AsSeBr (space group P21/m), on the lattice of AsSeCl by HSE06+D3(BJ) → theoretical energy band gap 1.5 eV
RbLiZnO2 (space group C2/m) by r²SCAN → average bond length from Li to its 4 closest atoms 1.981 Å
Cr2CuRuNi2Ga2 (space group C222) by GGA-PBEsol (remark: not the ground state) → lowest optical phonon frequency at Γ (imaginary shown as negative) 79.69 cm^-1
Nb2C (niobium subcarbide) (space group P-3m1), uniaxial strain ∥ [0001]: -2.4% by r²SCAN → lattice parameter along the a axis 3.150 Å, c-axis lattice parameter 4.863 Å, D_calc 7.860 g/cm³, average nearest-neighbor distance 2.192 Å, smallest first-neighbour distance of carbon 2.192 Å, maximum first-shell bond length around carbon 2.192 Å [experiment: unstrained Nb2C (Mo2C type, P-3m1): density = 7.85 g/cm³ (x-ray); unstrained Nb2C (Mo2C type, pseudohexagonal, P-3m1): a = 3.128, c = 4.974 Å]